Simulation summary

Q: What does rVV10 give for sulfur incorporated on the selenium sublattice in alpha-GeSe (substitution level 1/16)?
A: The calculated largest energy gap near the Fermi level is 0.881 eV and the calculated energy gap between occupied and unoccupied states is 0.881 eV.
Experiment gives undoped GeSe (orthorhombic distorted rocksalt, Pnma) a band gap of 1.1 eV.

Task: estimate the LDA result for a neutral cadmium antisite on the tellurium site in trigonal Cd₃S₂Te (space group P3m1) (24-atom supercell) (remark: doubtful).
Answer: calculated largest energy gap near the Fermi level 0.471 eV